Within r2SCAN+rVV10, a vacuum-separated Hf0.5Zr0.5O2 (001) slab containing 6 cation planes and constructed from the non-centrosymmetric orthorhombic structure (space group Pca2_1) (polar axis c, Hf and Zr in alternate planes, at +3% biaxial strain, with 1 × (OH⁻ added on the positive face and H⁺ added on the negative face) per 28 Å² cell) (remark: not checked against measurements) is found to have a mean bond length of O bound to 2 cations (at the polarization's negative face) of 2.01 Å, a mean Bader charge of O bound to 2 cations (at the polarization's negative face) of -1.23 e, a mean bond length of O bound to 3 cations (at the polarization's negative face) of 2.20 Å, a mean Bader charge of O bound to 3 cations (at the polarization's negative face) of -1.35 e, a mean bond length of O bound to 4 cations (at the polarization's negative face) of 2.20 Å and a mean Bader charge of O bound to 4 cations (at the polarization's negative face) of -1.33 e.
Within r2SCAN+rVV10, a vacuum-separated HfO2 (010) slab containing 2 cation planes and constructed from the non-centrosymmetric orthorhombic structure (space group Pca2_1) (polar axis c, in-plane lattice relaxed, with areas as cut, bare) (remark: not checked against measurements; the film left that phase as it relaxed, and what it became depends on the search) is found to have a mean bond length of O bound to 2 cations (at the surface) of 1.95 Å, a mean Bader charge of O bound to 2 cations (at the surface) of -1.20 e, a mean bond length of O bound to 4 cations (at the surface) of 2.21 Å and a mean Bader charge of O bound to 4 cations (at the surface) of -1.36 e.